DFT results

Tetrakis(dimethylamido)hafnium adsorbed on a full inhibitor layer of CF3C2H4SH (bound by CF3C2H4SH + OH* → C3H4SF3* + H2O; 3.3 per nm²) on amorphous HfO2 film surface with an areal OH density of 6.7/nm² (surface cell area 1.19 nm², p = 10 Pa) was studied in transition-state theory on optB88-vdW//r²SCAN+rVV10 (remark: not checked against measurements; one patch of a glass that a learned potential made; with estimated vibrations), where its common logarithm of the fraction of sites occupied by the intact molecule at equilibrium at 250 °C, disregarding reactions equals -5.8.